{"compound": "IrGeSe", "space_group": "P2_1", "method": "PBEsol", "directional harmonic mean hole mass ⟨1/m_h*⟩⁻¹ [m0]": 0.671, "G_VRH [GPa]": 89.01, "Young's modulus E in the Hill approximation [GPa]": 223.3, "Poisson's ratio (Hill)": 0.254, "polycrystalline P-wave velocity [km/s]": 5.019}
{"compound": "ordered Sn0.25Ge0.75Se2", "space_group": "C2", "method": "PBEsol", "directional harmonic mean hole mass ⟨1/m_h*⟩⁻¹ [m0]": 0.391, "G_VRH [GPa]": 9.82, "Young's modulus E in the Hill approximation [GPa]": 24.60, "Poisson's ratio (Hill)": 0.253, "polycrystalline P-wave velocity [km/s]": 2.485, "aggregate shear-wave velocity V_S [km/s]": 1.428}
{"compound": "Cs2AlH5", "space_group": "P4/mmm", "method": "PBEsol", "directional harmonic mean hole mass ⟨1/m_h*⟩⁻¹ [m0]": 0.815}
{"compound": "InSe3 (indium selenide)", "space_group": "P1", "method": "r2SCAN+D3(BJ)", "remark": "doubtful", "directional harmonic mean hole mass ⟨1/m_h*⟩⁻¹ [m0]": 0.940}
{"compound": "Al3InSe4", "space_group": "Cm", "method": "r2SCAN+D3(BJ)", "directional harmonic mean hole mass ⟨1/m_h*⟩⁻¹ [m0]": 0.434, "G_VRH [GPa]": 17.70, "Young's modulus E in the Hill approximation [GPa]": 44.25, "formation energy referenced to the R3m phases of InSe and AlSe [meV atom⁻¹]": 3.587, "Poisson's ratio (Hill)": 0.250}
{"compound": "Ga3Al2BAs6", "space_group": "Cm", "method": "r2SCAN", "directional harmonic mean hole mass ⟨1/m_h*⟩⁻¹ [m0]": 0.150}
{"compound": "BeCdSe2 (beryllium cadmium selenide)", "space_group": "Pmn2_1", "method": "LDA", "remark": "doubtful", "directional harmonic mean hole mass ⟨1/m_h*⟩⁻¹ [m0]": 0.726}
{"compound": "B5As3Sb2", "space_group": "C2", "method": "r2SCAN", "directional harmonic mean hole mass ⟨1/m_h*⟩⁻¹ [m0]": 0.216}
{"compound": "MoTe2", "space_group": "P-6m2", "method": "HISS", "remark": "doubtful", "directional harmonic mean hole mass ⟨1/m_h*⟩⁻¹ [m0]": 0.676}
{"compound": "HfNAt", "space_group": "Pmmn", "system": "2D form, number of layers: 1", "method": "r2SCAN+D3(BJ)", "remark": "doubtful", "directional harmonic mean hole mass ⟨1/m_h*⟩⁻¹ [m0]": 0.250}
{"compound": "Al3B5N5P3", "space_group": "Cm", "method": "LDA", "directional harmonic mean hole mass ⟨1/m_h*⟩⁻¹ [m0]": 0.491}
{"compound": "CaCu3Si3GeO12", "space_group": "R-3", "method": "LDA", "remark": "doubtful", "directional harmonic mean hole mass ⟨1/m_h*⟩⁻¹ [m0]": 7.566}
{"compound": "CsRbTe3 (cesium rubidium telluride)", "space_group": "Cmc2_1", "method": "PBEsol", "remark": "doubtful", "directional harmonic mean hole mass ⟨1/m_h*⟩⁻¹ [m0]": 0.521}
{"compound": "Cd4HgS4Te", "space_group": "Imm2", "method": "r2SCAN", "remark": "doubtful", "directional harmonic mean hole mass ⟨1/m_h*⟩⁻¹ [m0]": 0.278}
{"compound": "chromium disulfide", "space_group": "R3m", "system": "2D form, number of layers: 1", "method": "r2SCAN+D3(BJ)", "directional harmonic mean hole mass ⟨1/m_h*⟩⁻¹ [m0]": 0.836}
{"compound": "AlGaSi2O6", "space_group": "P31m", "method": "r2SCAN", "directional harmonic mean hole mass ⟨1/m_h*⟩⁻¹ [m0]": 0.729, "formation energy referenced to the P-31m phases of GaSiO3 and AlSiO3 [meV atom⁻¹]": -21.68}
{"compound": "SrCaMo2O8 (strontium calcium molybdenum oxide)", "space_group": "I-4", "method": "LDA", "remark": "doubtful", "directional harmonic mean hole mass ⟨1/m_h*⟩⁻¹ [m0]": 2.132}
{"compound": "CsSrCaO6I", "space_group": "R3", "method": "HLE16", "remark": "doubtful", "directional harmonic mean hole mass ⟨1/m_h*⟩⁻¹ [m0]": 4.760}
{"compound": "In7GaSe5S3", "space_group": "Pm", "system": "2D form, 2-layer-thick film", "method": "rVV10", "directional harmonic mean hole mass ⟨1/m_h*⟩⁻¹ [m0]": 2.325}
{"compound": "Pb2Cl5F", "space_group": "I4mm", "method": "HSE06", "directional harmonic mean hole mass ⟨1/m_h*⟩⁻¹ [m0]": 0.928}
{"compound": "nickel pyrovanadate", "space_group": "C2/m", "method": "r2SCAN+rVV10", "remark": "doubtful", "directional harmonic mean hole mass ⟨1/m_h*⟩⁻¹ [m0]": 1.206}
{"compound": "InAl3As2Sb2", "space_group": "Cm", "method": "N12", "directional harmonic mean hole mass ⟨1/m_h*⟩⁻¹ [m0]": 0.180, "G_VRH [GPa]": 31.43, "Young's modulus E in the Hill approximation [GPa]": 79.88, "Poisson's ratio (Hill)": 0.271, "hardness (Vickers, empirical estimate) [GPa]": 4.746, "polycrystalline P-wave velocity [km/s]": 4.670}
{"compound": "Ga6Te2Se3S", "space_group": "Cm", "method": "r2SCAN+D3(BJ)", "directional harmonic mean hole mass ⟨1/m_h*⟩⁻¹ [m0]": 0.568}
{"compound": "Hf2SnS4Se2", "space_group": "Cm", "system": "2D form, number of layers: 1", "method": "rev-vdW-DF2", "directional harmonic mean hole mass ⟨1/m_h*⟩⁻¹ [m0]": 0.323}